First-principles data

crystal; system; theory; remark; result
vacuum-separated HfO2 (100) slab containing 8 cation planes and constructed from the non-centrosymmetric orthorhombic structure (space group Pca2_1); polar axis along c, 2 O per surface replaced by 2 F each, per 25 Å² cell; r2SCAN+rVV10; not checked against measurements; "bulk-normalized polar displacement at the slab center (component along the bulk polarization) 100 %; in-plane cation–anion polar displacement magnitude δ_∥ at the film center 0.289 Å; magnitude of the out-of-plane cation–anion polar displacement at the film center 0.000 Å"
vacuum-separated Hf0.5Zr0.5O2 (111) slab containing 8 cation planes and constructed from the non-centrosymmetric orthorhombic structure (space group Pca2_1); polarization along c, alternating Hf and Zr planes, 1 F⁻ adsorbed on the positive surface and as many O replaced by F on the negative surface per 45 Å² cell; r2SCAN+rVV10; not checked against measurements; "bulk-normalized polar displacement at the slab center (component along the bulk polarization) 104 %; in-plane cation–anion polar displacement magnitude δ_∥ at the film center 0.241 Å; cation off-centring towards the positive face, measured relative to the anions at the film centre 0.177 Å"
vacuum-separated ZrO2 (001) slab containing 6 cation planes and constructed from the non-centrosymmetric orthorhombic structure (space group Pca2_1); bulk P ∥ c, 1×2 cell, 3 × [F⁻(ads) on the +P face, substitutional F_O on the −P face] per 53 Å² cell; r2SCAN+rVV10; not checked against measurements; "bulk-normalized polar displacement at the slab center (component along the bulk polarization) 165 %; in-plane cation–anion polar displacement magnitude δ_∥ at the film center 0.041 Å; cation off-centring towards the positive face, measured relative to the anions at the film centre 0.475 Å"